Computed values

a parallel bilayer of HfSe2 on GaSe sliding from AbbA BcA to AbbA CaB stacking, sites lettered from the bottom, anions in capitals, strained to a common lattice by rev-vdW-DF2 (remark: not checked against measurements; sensitive to the choice of valence shells) → interlayer binding energy (in AbbA BcA stacking) 17.57 meV/Å², sliding barrier (out of AbbA BcA stacking) 21.22 meV per unit cell, sliding barrier per area (out of AbbA BcA stacking) 1.735 meV/Å², sliding barrier (out of AbbA CaB stacking) 7.39 meV per unit cell, peak interlayer shear stress (out of AbbA BcA stacking) 349 MPa
bilayer of H-MoSTe (Te-Mo-S from the bottom) on MoSe2 sliding from AbA BaB to AbA CbC stacking, sites labeled bottom to top, uppercase for anions and lowercase for cations, strained to the same lattice parameter by optB86b-vdW (remark: not checked against measurements; sensitive to the choice of valence shells) → AbA BaB interlayer binding energy 26.38 meV/Å^2, energy barrier for sliding out of AbA BaB stacking 38.76 meV per unit cell, area-normalised barrier to interlayer sliding from AbA BaB stacking 4.074 meV/Å^2, sliding barrier ΔE from the AbA CbC state 1.39 meV per unit cell, interlayer τ_max (sliding from AbA BaB) 771 MPa
HfSe2 monolayer supported on a polar α-In2Se3-like Ga2Se3 monolayer, 1×1 on 1×1 unit cells, mismatch taken up by the polar layer, its dipole directed away from HfSe2, which is on the side with sixfold coordination by r2SCAN+rVV10 (remark: not checked against measurements) → interlayer binding energy 17.51 meV/Å^2, interlayer separation measured between the facing planes of atoms 3.150 Å, charge transfer in electrons from the polar layer to HfSe2 -0.76 ×10¹² cm⁻²
5-layer stack of MoS2 in AbA CaC AbA BaB AcA stacking, stacking sequence read from the bottom up, capital letters denote anions by r2SCAN+rVV10 (remark: not checked against measurements) → interlayer binding energy per interface 22.18 meV/Å^2, potential step ΔV (upper minus lower vacuum) -56.6 mV, 2D sheet polarization normal to the plane (positive toward the top) -0.501 pC/m
a 5-layer stack of WS2 in AbA BcB CbC BaB AbA stacking, sites lettered from the bottom, anions in capitals by r2SCAN+rVV10 (remark: not checked against measurements) → interlayer binding energy per interface 22.52 meV/Å^2, potential step ΔV (upper minus lower vacuum) -109.6 mV, 2D sheet polarization normal to the plane (positive toward the top) -0.970 pC/m
a 4-layer stack of H-MoTe2 in AbA CaC AbA BcB stacking, sites lettered from the bottom, anions in capitals by r2SCAN+rVV10 (remark: not checked against measurements) → interlayer binding energy per interface 21.57 meV/Å^2, potential step ΔV (upper minus lower vacuum) -53.3 mV, 2D sheet polarization normal to the plane (positive toward the top) -0.472 pC/m
monolayer H-MoTe2 on a polar monolayer of α-In2Se3-type Ga2S3, 1×1 on 1×1 cells, the polar layer strained to fit, the polar layer's dipole away from H-MoTe2, which lies on its sixfold side by rev-vdW-DF2 (remark: not checked against measurements) → interlayer binding energy 21.37 meV/Å^2, interlayer separation measured between the facing planes of atoms 3.200 Å, electrostatic potential step ΔV (upper minus lower vacuum) -1.216 V
bilayer GaS (parallel, AbbA BccB → AbbA CaaC sliding), stacking sequence read from the bottom up, capital letters denote anions by rev-vdW-DF2 (remark: not checked against measurements; sensitive to the choice of valence shells) → interlayer binding energy 15.79 meV/Å^2, interlayer sliding barrier 13.35 meV per unit cell, area-normalized sliding barrier 1.189 meV/Å^2, critical shear stress for interlayer sliding 288 MPa